Computed values

* Mo₃Ge(111) [Pm3̄n]/WTe₂(001) [Pmn2₁]: r2SCAN+rVV10 work of separation 1.67 J/m², shortest distance across 2.73 Å, contact potential -0.640 eV
* Fm-3m Al(100) on Pnma AlO2H(100): r2SCAN+rVV10 (remark: this method failed a lab check: work of separation) work of separation 0.273 J/m²
* Co₂MnGa(100) [Fm3̄m]/CuAu₃(100) [Pm3̄m], coincidence cell 2: r2SCAN+rVV10 work of separation 4.24 J/m², shortest distance across 2.57 Å, contact potential -0.584 eV
* LuIr₂(100) [Fd3̄m]/Cu(100) [Fm3̄m], coincidence cell 4: r2SCAN+rVV10 work of separation 3.86 J/m², shortest distance across 2.59 Å, contact potential 0.391 eV
* Cu₃Sn(100) [Pmmn]/TaSb₂(201̄) [C2/m], coincidence cell 2: r2SCAN+rVV10 work of separation 1.51 J/m², shortest distance across 2.56 Å, contact potential -0.158 eV
* P4/nmm NdOCl(001) on P-6m2 InSe(0001): r2SCAN+rVV10 work of separation 0.190 J/m², shortest distance across 3.48 Å, interface dipole 0.0226 eV
* CaMoO₄(001) [I4₁/a]/HfO₂(010) [Pbca]: r2SCAN+rVV10 work of separation 2.02 J/m², shortest distance across 2.16 Å, interface dipole -0.720 eV
* ZnTe(110) [F4̄3m]/La₂Zr₂O₇(110) [Fd3̄m]: r2SCAN+rVV10 work of separation 0.475 J/m², shortest distance across 1.92 Å, interface dipole 1.32 eV
* P4/nmm PrSF(001) on Fd-3m CoAl2O4(100): r2SCAN+rVV10 work of separation 2.23 J/m², shortest distance across 2.25 Å, interface dipole -1.19 eV
* PtO₂(010) [Pnnm]/YCrO₃(100) [Pnma], coincidence cell 3: r2SCAN+rVV10 work of separation 2.96 J/m², shortest distance across 1.90 Å, interface dipole 2.83 eV
* P63mc MoN(10-11) on Im-3m W(110): r2SCAN+rVV10 work of separation 5.19 J/m², shortest distance across 2.01 Å, contact potential -1.04 eV
* NbRu(101) [P4/mmm]/TaRu(101) [P4/mmm]: r2SCAN+rVV10 work of separation 5.42 J/m², shortest distance across 2.59 Å, contact potential -0.176 eV
* Sr(111)/SrHfO₃(001) (orthorhombic perovskite type) interface: r2SCAN+rVV10 (remark: this method failed a lab check: a work of adhesion's change between two substrates) work of separation 0.910 J/m², contact angle 0 degrees
* Au(110) [Fm3̄m]/SrCN₂(011̄2) [R3̄m]: r2SCAN+rVV10 (remark: this method failed a lab check: work of separation) work of separation 0.889 J/m²
* RuO₂(110) [P4₂/mnm]/IrO₂(110) [P4₂/mnm]: r2SCAN+rVV10 work of separation 3.81 J/m², shortest distance across 1.93 Å, contact potential -0.563 eV
* Na₃AgO₂(112) [Ibam]/GaAs(110) [F4̄3m]: r2SCAN+rVV10 work of separation 1.11 J/m², shortest distance across 1.86 Å, interface dipole -2.29 eV